1. CaGe2P2 [R-3m, rhombohedral], antimony atom occupying a germanium lattice site (Sb(Ge)), 1/14 substitution: rev-vdW-DF2 (remark: doubtful: it includes the strain energy of another functional's geometry) substitution energy 0.90 eV
2. Ta3Mo, thin film exposing the (001) face, approximately 11 Å thick, {332} in cubic notation: GGA-PBEsol calculated band gap 0.00 eV
3. Ag2CdGeTe4 [I-42m, tetragonal], gallium atom occupying a germanium lattice site (Ga(Ge)), 1/4 substitution: r²SCAN lattice constant a 6.336 Å, lattice constant c 12.81 Å, mean distance from the doped site to its 4 nearest neighbours 2.634 Å, change in volume per atom -0.397 %
4. RuCoCu2Al6 [P3m1, trigonal], neutral aluminum-site vacancy (V(Al)) (site 4 of 6), 40 atoms/cell: HSE12s density of states within about 0.4 eV of the Fermi level 0.308 states/eV per atom